LDA run on Sr3ZrTi2O9 in P-3m1, neutral Ti vacancy, 30-atom cell finished: net spin magnetic moment per cell = 3.995 μ_B, largest single-site spin moment (m_max) = 0.472 μ_B
LDA run on CdTiCl6, Nb(Ti) in a sheet, on 1 of 4 sublattice sites finished: net spin magnetic moment per cell = 0.995 μ_B, largest single-site spin moment (m_max) = 0.459 μ_B
PBE+D4 run on minrecordite (CaZnC2O6), Ga(C), on 1 of 8 sublattice sites finished: net spin magnetic moment per cell = 1 μ_B, largest single-site spin moment (m_max) = 0.178 μ_B
rev-vdW-DF2 run on Mo3SnS8 in P-6m2, Re substituting for Mo (site 2 of 2), 16.7% Re (remark: doubtful) finished: net spin magnetic moment per cell = 0.350 μ_B, largest single-site spin moment (m_max) = 0.322 μ_B
PBEsol run on layered alpha-lithium aluminate, neutral F(i), in-plane biaxial strain of -0.75%, (0001) orientation (pseudocubic {111}), 28-atom simulation cell finished: net spin magnetic moment per cell = 1 μ_B, largest single-site spin moment (m_max) = 0.421 μ_B
PBEsol run on YScInN3 in I4mm, neutral V(Sc), 30-atom supercell (remark: doubtful: the moment doesn't fit the electron count, so bands are partly filled on this k-mesh) finished: net spin magnetic moment per cell = 1.855 μ_B, largest single-site spin moment (m_max) = 0.182 μ_B
r2SCAN run on CdZn5STe5 in P3m1, In(Cd), on 1 of 4 sublattice sites (remark: doubtful: the moment doesn't fit the electron count, so bands are partly filled on this k-mesh) finished: net spin magnetic moment per cell = 0.778 μ_B, largest single-site spin moment (m_max) = 0.129 μ_B
PBE run on MnSe in P-3m1, neutral O interstitial, 36-atom cell (remark: doubtful) finished: net spin magnetic moment per cell = 0.177 μ_B, largest single-site spin moment (m_max) = 4.387 μ_B
LDA run on HgMnTe2 in P-4m2, In(Hg), on 1 of 8 sublattice sites (remark: doubtful) finished: net spin magnetic moment per cell = 0.001 μ_B, largest single-site spin moment (m_max) = 4.337 μ_B
PBE run on ordered Mg0.5Zn0.5O in P-4m2, Ag(Mg), on 1 of 8 sublattice sites finished: net spin magnetic moment per cell = 0.999 μ_B, largest single-site spin moment (m_max) = 0.301 μ_B
PBEsol run on Ga2AlN3 in Imm2, Ti substituting for Ga, 1 in 10 (remark: doubtful: the moment doesn't fit the electron count, so bands are partly filled on this k-mesh) finished: net spin magnetic moment per cell = 0.631 μ_B, largest single-site spin moment (m_max) = 0.344 μ_B
PBEsol run on SnHf2SiO8 in Imm2, neutral V(Hf) (site 2 of 2), 24-atom supercell finished: net spin magnetic moment per cell = 3.943 μ_B, largest single-site spin moment (m_max) = 0.516 μ_B
r²SCAN+rVV10 run on Cd2MgZnS3Te in Pm, Tl(Cd) (next to 3 S and 1 Te), on 1 of 8 sublattice sites finished: net spin magnetic moment per cell = 0.993 μ_B, largest single-site spin moment (m_max) = 0.163 μ_B
PBE run on ordered SnS0.5Se1.5 in P-3m1, Nb(Sn) (next to 6 Se), 25% Nb substitution (remark: doubtful) finished: net spin magnetic moment per cell = 0.100 μ_B, largest single-site spin moment (m_max) = 0.101 μ_B
PBEsol run on silica in C2, Al(Si) (site 3 of 4), 12.5% Al substitution finished: net spin magnetic moment per cell = 1 μ_B, largest single-site spin moment (m_max) = 0.229 μ_B
rVV10 run on ZrSnS4 in P-3m1, substitutional vanadium impurity at the Zr site, on 1 of 4 sublattice sites finished: net spin magnetic moment per cell = 1 μ_B, largest single-site spin moment (m_max) = 0.998 μ_B